wurtzite cadmium selenide in #186, +2.4% biaxial strain parallel to (0001), zero out-of-plane strain | LDA (VWN) | theoretical direct band gap: 0.149 eV; vs experimental value: CdSe (P63mc): band gap 1.75 eV (n-type)
Ge2SiN4 in #6, -2% uniaxial deformation along [010] | PET-OMAD-S+D3(BJ) (machine-learned potential) | average volume per atom: 11 Å³ per atom
ordered Sc0.25Ga0.25In0.5N in #111 | GGA-PBEsol | average volume per atom: 14 Å³ per atom
ordered Mg0.2Zn0.8O in #160, -0.5% (0001) biaxial strain | GGA-PBEsol | εzz (z normal to the (0001) plane): 0.416 %